Formula; Space group; System; Theory; Remark; Result
(11-20)-oriented F6RuTl surface; R-3m; thickness t = 3.9 Å; r2SCAN; -; CBM depth below vacuum 6.32 eV
Se10Sn2TiZr2; P3m1; neutral tin on the zirconium site (Sn_Zr) (site 1 of 2), 45-atom supercell; r2SCAN+D3(BJ); -; "average outward movement of the atoms coordinating the defect site 0.024 Å; greatest distance moved by any host atom 0.080 Å"
(110)-oriented La4Se5Y surface; I4/mmm; thickness t = 6.0 Å; HSE06; -; average DOS within approximately ±0.2 eV of the Fermi level 0.316 states/eV per atom
CGa2Mo2; P63/mmc; iridium on the molybdenum site (Ir_Mo), substituted fraction x = 1/16; SG4; -; average DOS within approximately ±0.4 eV of the Fermi level 0.422 states/eV per atom
ordered CdSe0.75Te0.25; Amm2; neutral vacancy on the cadmium sublattice (V_Cd) (next to 4 Se), 32-atom cell, chemical potentials of the pure elements; PBEsol; -; formation enthalpy 3.09 eV
CoGeMn2; F-43m; ruthenium on the cobalt site (Ru_Co), substituted fraction x = 1/8; PBEsol; doubtful; "average DOS within approximately ±0.4 eV of the Fermi level 0.727 states/eV per atom; spin polarization near EF 64.51 %; total spin magnetic moment of the cell 23.01 μ_B; maximum local spin moment 2.654 μ_B"
(100)-oriented Au2LaZn2 surface; I4/mmm; thickness t = 4.1 Å; PET-MAD-S 1.6 (machine-learned potential); -; γ_surf 1.11 J/m^2
RaHN; I4mm; O substituting for N, 1 in 8; HSE06; -; "computed largest Eg near the Fermi energy 1.439 eV; computed energy of the lowest unoccupied state relative to the highest occupied state 0.000 eV"